Simulation summary

formula, system, method, remark, quadrupole coupling C_Q of ⁶⁷Zn [MHz], field-gradient asymmetry η
a-InGaZnO4 model prepared by cooling at 270 K/ps, "Zn atom (bonded to 4 O at 1.94 to 2.02 Å), defect-free, melt-quenched sample 3", r²SCAN, such values missed their lab check; a learned potential made the glass, -8.0, 0.63